Simulation summary

AFQMC on cohesion (with the RPA's size correction) predicts that CaBe2N2 (space group I4/mcm) has an AFQMC atomization energy per atom of 4.97 eV per atom and a relative correlation contribution to the cohesive energy of 33 %.
DFT-r2SCAN predicts that the (2-1-12) surface of PbSb2O6-type CaSb2O6 (space group P-31m) has a surface energy per unit area of 1.16 J/m².
DFT-r2SCAN gives Ca2YSe3 (space group P-3m1, trigonal) a net spin moment of 0.00 Bohr magnetons per atom.
DFT-r2SCAN predicts that Ni5O4(AsO4)2 (130) (space group C2/m, monoclinic) has a WF of 5.96 eV.